C2TiW (P63/mmc), (10-12) surface plane
functional: r2SCAN
work function φ: 4.91 eV

Co3Ge5ReTe3 (Pc), (010) surface plane, without spin polarization
functional: r2SCAN
work function φ: 4.55 eV

In2Ir3Li3 (P-4m2), (112) surface plane
functional: r2SCAN+rVV10
work function φ: 4.32 eV

FeHfSn (F-43m), (210) surface plane
functional: r2SCAN
work function φ: 4.01 eV

AcNNdO (P4/mmm), (210) surface plane
functional: r2SCAN
work function φ: 2.48 eV

hcp Tc (P63/mmc), (0001) surface
functional: r2SCAN
work function φ: 4.67 eV
expt.: Tc (P63/mmc): work function = 4.58 eV (polycrystal)

TiSeS (Imma), (001) surface
functional: r2SCAN
work function φ: 5.89 eV

Co2VAl (Fm-3m), (211) surface
functional: r2SCAN
work function φ: 4.12 eV

Al7Pt4Y3 (C2/m), (20-3) surface plane
functional: r2SCAN
work function φ: 3.53 eV

MgHf2N3 (P-3m1), (10-12) surface
functional: r2SCAN
work function φ: 2.11 eV

BeNiPd (P4/nmm), (110) surface plane
functional: r2SCAN+rVV10
work function φ: 5.03 eV

BOsZr (P-62m), (10-10) surface plane
functional: r2SCAN
work function φ: 3.61 eV

CsIr3Si3Th (P4/nmm), (001) surface plane
functional: r2SCAN+rVV10
work function φ: 2.12 eV

Cu2GeNi (P-3m1), (0001) surface plane
functional: r2SCAN
work function φ: 4.81 eV

Ba3AgRu2O9 (P63/mmc), (10-10) surface
functional: r2SCAN
work function φ: 3.99 eV

InSi2Tm2 (P4/mbm), (201) surface plane
functional: r2SCAN
work function φ: 3.97 eV

BaIrNi (Imma), (011) surface plane
functional: r2SCAN
work function φ: 1.74 eV

Al3Hf2Mn (R-3m), (11-23) surface plane
functional: r2SCAN
work function φ: 4.11 eV

Ge3La (R-3m), (01-15) surface plane
functional: r2SCAN
work function φ: 3.76 eV

Ca2La3N4 (C2/m), (201) surface plane
functional: r2SCAN
work function φ: 2.59 eV

Ni3CuN (Pm-3m), (111) surface
functional: r2SCAN
work function φ: 5.35 eV

Cs2PdTl2 (I4/mmm), (001) surface
functional: r2SCAN+rVV10
work function φ: 1.48 eV

Ba5OSn3 (I4/mcm), (100) surface plane
functional: r2SCAN+rVV10
work function φ: 2.35 eV

KPtGa6 (P4/nbm), (001) surface
functional: r2SCAN
work function φ: 1.72 eV

CuAgAl (P2/m), (101) surface
functional: r2SCAN
work function φ: 4.32 eV

Mo2O6Si (Pbcn), (310) surface plane
functional: r2SCAN
work function φ: 5.59 eV

N4Ti5 (I4/m), (001) surface plane
functional: r2SCAN
work function φ: 2.92 eV

LiS4Sc3 (R-3m), (0001) surface plane
functional: r2SCAN
work function φ: 2.44 eV

HTi3 (R-3m), (0001) surface plane
functional: r2SCAN
work function φ: 4.31 eV

CuGa4V2 (P4/mbm), (001) surface plane
functional: r2SCAN
work function φ: 3.63 eV

Mn3Nb7O14 (Cmcm), (001) surface plane
functional: r2SCAN
work function φ: 3.20 eV

In2Mg (I4/mmm), (105) surface plane
functional: r2SCAN+rVV10
work function φ: 4.03 eV